{"compound": "bare tungsten(110) versus amorphous SiO2, OH coverage 4.1 nm⁻²", "system": "initial uptake of tetrakis(dimethylamido)zirconium after the inhibitor acetic acid (100 Pa; a layer with a one-molecule gap in each cell wherever it stays), precursor at 10 Pa", "method": "transition-state theory on optB88-vdW//r²SCAN+rVV10 (no better than guessing on published processes)", "remark": "r2SCAN+rVV10 missed its lab check on sticking probabilities; first steps on ideal surfaces, not a film's selectivity; one patch of a glass that a learned potential made; the slab has a lower form; this approach missed its lab check on selectivity; uptake on SiO2 is rough; uptake on W(110) is rough", "lg of the substrate-to-substrate uptake rate ratio, W(110) divided by SiO2, T = 150 °C": -26.1}